DFT results

vdW-DF-C09 run on Sr2CaLaIr (P4/mmm), Au atom occupying an Ir lattice site, sublattice concentration 1/6 finished: density of states N(E) averaged over approximately EF ± 0.4 eV = 0.773 states/eV per atom
r2SCAN+SOC run on Y7Sc7TeSe13 (R3) finished: density of states N(E) averaged over approximately EF ± 0.4 eV = 0.551 states/eV per atom
HISS run on SrRuGe3 (I4mm) finished: density of states N(E) averaged over approximately EF ± 0.4 eV = 0.438 states/eV per atom
DFT-LDA run on vanadium disilicide (P3212), Zr atom occupying a vanadium lattice site, sublattice concentration 1/9 finished: density of states N(E) averaged over approximately EF ± 0.4 eV = 0.431 states/eV per atom
revTPSS run on Ti6Ga2As (P-62m) finished: density of states N(E) averaged over approximately EF ± 0.4 eV = 0.886 states/eV per atom
rev-vdW-DF2 run on Ti3Ir2Zn3 (P-62m), neutral Zn self-interstitial, 24 atoms/cell finished: density of states N(E) averaged over approximately EF ± 0.4 eV = 0.578 states/eV per atom
GGA-PBEsol run on LiFeMoO4Cl (P21/m), Ag substituting for Fe, 1 in 4 finished: density of states N(E) averaged over approximately EF ± 0.4 eV = 0.312 states/eV per atom, spin polarization around the Fermi energy = -99.00 %, net spin magnetic moment per cell = 13 μ_B, largest local magnetic moment (spin contribution) = 3.509 μ_B
r2SCAN+SOC run on Ti13Si3 (Pmm2), As atom occupying a Si lattice site (site 3 of 3), sublattice concentration 1/6 finished: density of states N(E) averaged over approximately EF ± 0.4 eV = 1.019 states/eV per atom
DFT-LDA run on GaAlNAs (P2221) finished: density of states N(E) averaged over approximately EF ± 0.4 eV = 0.168 states/eV per atom
rev-vdW-DF2 run on SrIn5 (F-43m) finished: density of states N(E) averaged over approximately EF ± 0.4 eV = 0.572 states/eV per atom
HISS run on CuSbSnS4 (Imma) finished: density of states N(E) averaged over approximately EF ± 0.4 eV = 0.058 states/eV per atom
r2SCAN+SOC run on Ba2Zn6Sn3 (P31m) finished: density of states N(E) averaged over approximately EF ± 0.4 eV = 0.244 states/eV per atom
r2SCAN meta-GGA run on HfPdSi (P21/m), neutral Hf monovacancy (next to 5 Hf, 5 Pd and 5 Si), 36 atoms/cell finished: density of states N(E) averaged over approximately EF ± 0.4 eV = 0.308 states/eV per atom
rMS-RPBEl run on Nb3MoRu2 (P4/mmm), neutral Nb antisite on the Ru site, 24 atoms/cell finished: density of states N(E) averaged over approximately EF ± 0.4 eV = 0.614 states/eV per atom
r2SCAN+rVV10 run on InCoSb (F-43m), neutral In vacancy, 24-atom cell finished: density of states N(E) averaged over approximately EF ± 0.4 eV = 0.762 states/eV per atom
optB88-vdW run on Zr4C2SbAs (P-6m2) finished: density of states N(E) averaged over approximately EF ± 0.4 eV = 0.468 states/eV per atom
r2SCAN meta-GGA run on Ba6PdAu2Ag (R3) finished: density of states N(E) averaged over approximately EF ± 0.4 eV = 0.691 states/eV per atom
GGA-PBEsol run on CuAl4 (I4/mmm) finished: density of states N(E) averaged over approximately EF ± 0.4 eV = 0.318 states/eV per atom
MS-PBEl run on YWO4 (Cmmm) finished: density of states N(E) averaged over approximately EF ± 0.4 eV = 0.393 states/eV per atom
GGA-PBEsol run on TaNb9C5 (P3m1) finished: density of states N(E) averaged over approximately EF ± 0.4 eV = 0.488 states/eV per atom
TM run on Mg6InSn (P4/mmm) (remark: doubtful) finished: density of states N(E) averaged over approximately EF ± 0.4 eV = 0.437 states/eV per atom
HSE12 run on V3Mo (Fm-3m), neutral vanadium monovacancy (next to 4 Mo and 4 V), 32 atoms/cell finished: density of states N(E) averaged over approximately EF ± 0.4 eV = 0.905 states/eV per atom
HSE12s run on Sc3Ru2Au (P4/mmm), neutral C interstitial, 24 atoms/cell finished: density of states N(E) averaged over approximately EF ± 0.4 eV = 0.323 states/eV per atom
GGA-PBEsol run on BaCuSnSb (P21/m), neutral Ba monovacancy, 32 atoms/cell finished: density of states N(E) averaged over approximately EF ± 0.4 eV = 0.408 states/eV per atom
rVV10 run on NbMo3S4Se4 (Pmm2), Br substituting for S (next to 3 Mo), 1 in 16 finished: density of states N(E) averaged over approximately EF ± 0.4 eV = 0.299 states/eV per atom
TPSS run on Rh2CuGe (Fm-3m) finished: density of states N(E) averaged over approximately EF ± 0.4 eV = 0.431 states/eV per atom
r2SCAN meta-GGA run on CaNi2 (P63/mmc), neutral Ni antisite on the Ca site, 36 atoms/cell finished: density of states N(E) averaged over approximately EF ± 0.4 eV = 0.828 states/eV per atom, spin polarization around the Fermi energy = -39.96 %, net spin magnetic moment per cell = 6.023 μ_B, largest local magnetic moment (spin contribution) = 0.624 μ_B
HSE06 hybrid DFT run on Ba2ZrFeO6 (I4/mmm), neutral Ba monovacancy, 30 atoms/cell finished: density of states N(E) averaged over approximately EF ± 0.4 eV = 0.081 states/eV per atom, spin polarization around the Fermi energy = 98.23 %, net spin magnetic moment per cell = 10 μ_B, largest local magnetic moment (spin contribution) = 3.356 μ_B
r2SCAN-L run on Co3Si (Fm-3m), neutral Si antisite on the Co site (next to 4 Co and 4 Si), 32 atoms/cell finished: density of states N(E) averaged over approximately EF ± 0.4 eV = 0.862 states/eV per atom, spin polarization around the Fermi energy = -49.56 %, net spin magnetic moment per cell = 25.62 μ_B, largest local magnetic moment (spin contribution) = 1.494 μ_B
HSE12s run on Ti7VC2N6 (P1), neutral Ti monovacancy (site 7 of 7), 32 atoms/cell finished: density of states N(E) averaged over approximately EF ± 0.4 eV = 0.293 states/eV per atom
AM05 run on Y2Rh2In (C2/m), La atom occupying an Y lattice site, sublattice concentration 1/12 finished: density of states N(E) averaged over approximately EF ± 0.4 eV = 0.656 states/eV per atom
r2SCAN meta-GGA run on Ga4AlN2As3 (Cm) finished: density of states N(E) averaged over approximately EF ± 0.4 eV = 0.087 states/eV per atom